Compound & Case & Method & Remark & Result \\
\hline
amorphous indium zinc oxide with an atomic In:Zn ratio of 2:1 & O atom (bonded to 3 In; 3.57 Å from the defect) at an O vacancy holding one H (charge +1; as H on metal; the missing O was bonded to 3 In and 1 Zn; nearest metals In at 2.0 Å, Zn at 2.2 Å, In at 2.2 Å, In at 2.7 Å and Zn at 3.3 Å) & r2SCAN & such values missed their lab check; a learned potential made the glass & C_Q (e²qQ/h) of ¹⁷O 1.96 MHz; electric-field-gradient (EFG) asymmetry η 0.45 \\
In-Ga-Zn oxide (amorphous, 10:1:1 metal atomic ratio) & O atom (bonded to 3 In; 3.62 Å from the defect) at interstitial H (charge -1; as a hydroxyl; nearest metals In at 2.5 Å, In at 2.7 Å, In at 2.8 Å, Ga at 2.8 Å and Ga at 2.9 Å) & LAK on r2SCAN geometries & such values missed their lab check; a learned potential made the glass; it may ionize in a larger cell; metals trap two of the electrons, and in HSE06 such forms are almost never as stable as charge +1 & C_Q (e²qQ/h) of ¹⁷O 5.38 MHz \\
In-Ga-Zn oxide (amorphous, 1:3:2 metal atomic ratio) & O atom (bonded to 1 In, 1 Ga and 2 Zn; 2.85 Å from the defect) at an O vacancy holding one H (charge +1; as H on metal; the missing O was bonded to 2 In and 1 Ga; nearest metals In at 1.9 Å, In at 2.1 Å, Ga at 2.8 Å, Zn at 3.3 Å and Ga at 3.4 Å) & HSE06 on r2SCAN geometries & such values missed their lab check; a learned potential made the glass & C_Q (e²qQ/h) of ¹⁷O -2.20 MHz \\
amorphous In-Ga-Zn oxide (In:Ga:Zn = 2:3:1) & O atom (bonded to 2 In and 1 Ga; 3.32 Å from the defect) at an O vacancy holding two H (charge +2; as one H on metal and a hydroxyl; the missing O was bonded to 1 In and 2 Ga; nearest metals Ga at 1.8 Å, In at 2.2 Å, Ga at 2.5 Å, Ga at 3.4 Å and Ga at 3.8 Å) & HSE06 on r2SCAN geometries & such values missed their lab check; a learned potential made the glass; the sign means little, as η is near 1 & C_Q (e²qQ/h) of ¹⁷O 3.55 MHz \\
amorphous Ga-Zn oxide (Ga:Zn = 1:5) & O atom (bonded to 1 Ga and 3 Zn at 1.88 to 2.01 Å), defect-free, quenched sample 7 & HSE06 on r2SCAN geometries & such values missed their lab check; a learned potential made the glass & C_Q (e²qQ/h) of ¹⁷O 1.49 MHz \\
amorphous indium gallium oxide with an atomic In:Ga ratio of 1:2 & O atom (bonded to 3 Ga at 1.85 to 2.28 Å), no defects, quench #6 & HSE06 on r2SCAN geometries & such values missed their lab check; a learned potential made the glass; the sign means little, as η is near 1 & C_Q (e²qQ/h) of ¹⁷O -5.02 MHz \\
amorphous indium zinc oxide with an atomic In:Zn ratio of 1:1 & O atom (bonded to 2 In and 2 Zn; 3.90 Å from the defect) at interstitial H (charge +1; as a hydroxyl; nearest metals Zn at 2.5 Å, Zn at 2.5 Å, In at 2.6 Å, Zn at 2.9 Å and Zn at 2.9 Å) & HSE06 on r2SCAN geometries & such values missed their lab check; a learned potential made the glass & C_Q (e²qQ/h) of ¹⁷O -1.53 MHz \\
In-Ga-Zn oxide (amorphous, 3:2:1 metal atomic ratio) & O atom (bonded to 2 In and 1 Ga at 1.88 to 2.11 Å), no defects, quench #7 & HSE06 on r2SCAN geometries & such values missed their lab check; a learned potential made the glass & C_Q (e²qQ/h) of ¹⁷O 5.29 MHz \\
amorphous In-Ga-Zn oxide (In:Ga:Zn = 1:2:1) & O atom (bonded to 3 Ga; 3.31 Å from the defect) at an O vacancy with one H 2.3 Å away (charge -1; as H on metal; the missing O was bonded to 1 In, 2 Ga and 1 Zn; the metals nearest to the vacant site are Ga at 1.6 Å, In at 1.7 Å, Ga at 2.5 Å, Zn at 2.6 Å and In at 3.7 Å) & r2SCAN & such values missed their lab check; a learned potential made the glass; metals trap two of the electrons, and in HSE06 such forms are almost never as stable as charge +1 & C_Q (e²qQ/h) of ¹⁷O 5.31 MHz; electric-field-gradient (EFG) asymmetry η 0.85 \\
In-Ga-Zn oxide (amorphous, 1:4:1 metal atomic ratio) & O atom (bonded to 3 Ga; 1.79 Å from the defect) at an O vacancy (charge 0; the missing O was bonded to 3 Ga; nearest metals Ga at 1.4 Å, Ga at 1.7 Å, Ga at 2.0 Å, Ga at 3.3 Å and Ga at 3.7 Å) & LAK on r2SCAN geometries & such values missed their lab check; a learned potential made the glass; includes a lasting rearrangement of the glass & C_Q (e²qQ/h) of ¹⁷O 5.71 MHz \\
amorphous gallium zinc oxide with an atomic Ga:Zn ratio of 5:1 & O atom (bonded to 3 Ga; 2.62 Å from the defect) (the lower in coupling of 2 such) at interstitial H (charge -1; as H on metal; nearest metals Ga at 1.6 Å, Ga at 2.6 Å, Ga at 2.7 Å, Ga at 2.8 Å and Zn at 2.9 Å) & HSE06 on r2SCAN geometries & such values missed their lab check; a learned potential made the glass; usually not the lowest form at this charge; the sign means little, as η is near 1 & C_Q (e²qQ/h) of ¹⁷O 4.07 MHz \\
amorphous Ga-Zn oxide (Ga:Zn = 1:2) & O atom (bonded to 1 Ga and 3 Zn; 3.31 Å from the defect) at interstitial H (charge -1; as a hydroxyl; nearest metals Zn at 2.3 Å, Zn at 2.4 Å, Zn at 2.4 Å, Zn at 2.7 Å and Ga at 2.9 Å) & LAK on r2SCAN geometries & such values missed their lab check; a learned potential made the glass; it may ionize in a larger cell; metals trap two of the electrons, and in HSE06 such forms are almost never as stable as charge +1; includes a lasting rearrangement of the glass & C_Q (e²qQ/h) of ¹⁷O -1.34 MHz \\
amorphous indium zinc oxide with an atomic In:Zn ratio of 1:5 & O atom (bonded to 4 Zn; 3.32 Å from the defect) at an O vacancy with one H 2.6 Å away (charge +1; as H on metal; the missing O was bonded to 1 In and 3 Zn; the metals nearest to the vacant site are Zn at 2.4 Å, Zn at 2.6 Å, Zn at 2.7 Å, In at 2.9 Å and Zn at 3.1 Å) & LAK on r2SCAN geometries & such values missed their lab check; a learned potential made the glass; includes a lasting rearrangement of the glass & C_Q (e²qQ/h) of ¹⁷O 2.50 MHz \\
amorphous Ga-Zn oxide (Ga:Zn = 2:1) & O atom (bonded to 2 Ga and 1 Zn; 2.77 Å from the defect) at interstitial H (charge +1; as a hydroxyl; nearest metals Zn at 2.3 Å, Ga at 2.4 Å, Ga at 2.9 Å, Zn at 3.0 Å and Ga at 3.1 Å) & HSE06 on r2SCAN geometries & such values missed their lab check; a learned potential made the glass; includes a lasting rearrangement of the glass & C_Q (e²qQ/h) of ¹⁷O 5.19 MHz \\
amorphous indium gallium oxide with an atomic In:Ga ratio of 2:1 & O atom (bonded to 2 In and 2 Ga; 3.33 Å from the defect) at an O vacancy holding one H (charge +1; as H on metal; the missing O was bonded to 4 In; nearest metals In at 2.1 Å, In at 2.1 Å, In at 2.4 Å, In at 2.5 Å and Ga at 3.4 Å) & r2SCAN & such values missed their lab check; a learned potential made the glass & C_Q (e²qQ/h) of ¹⁷O 3.46 MHz; electric-field-gradient (EFG) asymmetry η 0.81 \\
In-Ga-Zn oxide (amorphous, 3:1:2 metal atomic ratio) & O atom (bonded to 3 In and 1 Ga; 3.23 Å from the defect) at an O vacancy (charge 0; the missing O was bonded to 1 In and 2 Zn; nearest metals Zn at 1.7 Å, Zn at 1.8 Å, In at 1.8 Å, In at 3.2 Å and Ga at 3.5 Å) & LAK on r2SCAN geometries & such values missed their lab check; a learned potential made the glass & C_Q (e²qQ/h) of ¹⁷O 2.80 MHz \\
amorphous indium gallium oxide with an atomic In:Ga ratio of 1:5 & O atom (bonded to 1 In and 2 Ga; 3.64 Å from the defect) (the lower in coupling of 2 such) at interstitial H (charge -1; as a hydroxyl; nearest metals Ga at 2.2 Å, In at 2.6 Å, Ga at 2.8 Å, Ga at 2.8 Å and Ga at 3.1 Å) & HSE06 on r2SCAN geometries & such values missed their lab check; a learned potential made the glass; metals trap two of the electrons, and in HSE06 such forms are almost never as stable as charge +1; includes a lasting rearrangement of the glass & C_Q (e²qQ/h) of ¹⁷O 3.94 MHz \\
amorphous InGaZnO4 cooled from the melt at 3 K/ps & O atom (bonded to 1 In, 1 Ga and 1 Zn; 2.97 Å from the defect) at an O vacancy holding one H (charge +1; as H on metal; the missing O was bonded to 2 In and 2 Zn; nearest metals Zn at 1.9 Å, In at 2.0 Å, Zn at 2.3 Å, In at 2.4 Å and Ga at 3.4 Å) & HSE06 on r2SCAN geometries & such values missed their lab check; a learned potential made the glass & C_Q (e²qQ/h) of ¹⁷O 4.55 MHz \\
In-Ga-Zn oxide (amorphous, 5:1:6 metal atomic ratio) & O atom (bonded to 1 Ga and 2 Zn; 2.77 Å from the defect) at an O vacancy with one H 2.6 Å away (charge -1; as H on metal; the missing O was bonded to 2 In and 2 Zn; the metals nearest to the vacant site are In at 1.6 Å, In at 1.9 Å, Zn at 2.6 Å, Zn at 2.7 Å and Zn at 2.9 Å) & LAK on r2SCAN geometries & such values missed their lab check; a learned potential made the glass; it may ionize in a larger cell; metals trap two of the electrons, and in HSE06 such forms are almost never as stable as charge +1 & C_Q (e²qQ/h) of ¹⁷O 3.30 MHz \\
amorphous In-Ga-Zn oxide (In:Ga:Zn = 2:1:1) & O atom (bonded to 1 In, 1 Ga and 2 Zn; 2.95 Å from the defect) at an O vacancy with one H 3.1 Å away (charge -1; as H on metal; the missing O was bonded to 1 Ga and 2 Zn; the metals nearest to the vacant site are Zn at 1.6 Å, Ga at 1.6 Å, Zn at 2.2 Å, Zn at 2.6 Å and In at 3.3 Å) & HSE06 on r2SCAN geometries & such values missed their lab check; a learned potential made the glass; the structure isn't a minimum in HSE06; it may ionize in a larger cell; metals trap two of the electrons, and in HSE06 such forms are almost never as stable as charge +1 & C_Q (e²qQ/h) of ¹⁷O 2.83 MHz \\
amorphous indium zinc oxide with an atomic In:Zn ratio of 1:2 & O atom (bonded to 2 In and 2 Zn; 2.43 Å from the defect) at an O vacancy (charge +2; the missing O was bonded to 3 In and 1 Zn; nearest metals In at 2.2 Å, Zn at 2.2 Å, In at 2.5 Å, In at 2.5 Å and Zn at 3.2 Å) & LAK on r2SCAN geometries & such values missed their lab check; a learned potential made the glass; includes a lasting rearrangement of the glass; the sign means little, as η is near 1 & C_Q (e²qQ/h) of ¹⁷O 2.41 MHz \\
amorphous In-Ga oxide (In:Ga = 1:1) & O atom (bonded to 3 In; 3.29 Å from the defect) at an O vacancy holding two H (charge +2; as one H on metal and a hydroxyl; the missing O was bonded to 3 In and 1 Ga; nearest metals In at 2.0 Å, In at 2.2 Å, Ga at 2.4 Å, In at 2.8 Å and In at 3.8 Å) & LAK on r2SCAN geometries & such values missed their lab check; a learned potential made the glass & C_Q (e²qQ/h) of ¹⁷O 4.61 MHz \\
In-Ga-Zn oxide (amorphous, 1:1:2 metal atomic ratio) & O atom (bonded to 2 Ga and 1 Zn; 3.41 Å from the defect) at an O vacancy (charge +2; the missing O was bonded to 1 Ga and 2 Zn; nearest metals Zn at 2.4 Å, Zn at 2.5 Å, Ga at 3.0 Å, Zn at 3.1 Å and Ga at 3.3 Å) & r2SCAN & such values missed their lab check; a learned potential made the glass & C_Q (e²qQ/h) of ¹⁷O 5.15 MHz; electric-field-gradient (EFG) asymmetry η 0.43 \\
amorphous In2O3 (a-In2O3) & O atom (bonded to 3 In at 2.05 to 2.12 Å), no defects, quench #6 & HSE06 on r2SCAN geometries & such values missed their lab check; a learned potential made the glass & C_Q (e²qQ/h) of ¹⁷O 4.40 MHz \\